H2 Li1 N1 (space group No. 8) / HSE12 / calculated smallest direct gap: 4.600 eV
Sn3Cu2In (space group P-6m2), on the lattice of Ag3Cu2In / DFT (LDA) / density of states within about 0.2 eV of the Fermi level: 0.363 states/eV per atom
B4 Ba1 Nb1 (space group No. 65) / PBEsol+DMFT / largest lasting moment of a d shell in the paramagnet: 0.040 μB / largest instantaneous moment of a d shell: 1.669 μB / mass enhancement of the quasiparticles: 1.026
Y3Sc2AlN6 (space group P4/mmm) / DFT (r2SCAN) / calculated smallest direct gap: 0.404 eV
P2 Si1 Ti1 (space group No. 6) / PET-OMAD-S (machine-learned potential) / bulk modulus: 126 GPa
As1 Na1 S2 (space group No. 9) / r²SCAN+D3(BJ) / mean electron effective mass: 0.57 m_e
Ba1 Bi2 Pd1 (space group No. 63) / PET-MAD-S 1.6 (machine-learned potential) / shear modulus (Hill average): 16.97 GPa / Young's modulus (Hill average): 45.88 GPa / Poisson's ratio (Hill average): 0.351 / longitudinal speed of sound in a polycrystal: 2.897 km/s / transverse speed of sound in a polycrystal: 1.387 km/s / elastic Debye temperature: 147.6 K
Ag2 Be1 Br1 I3 (space group No. 8) / GFN1-xTB (tight binding) / bulk modulus: 19 GPa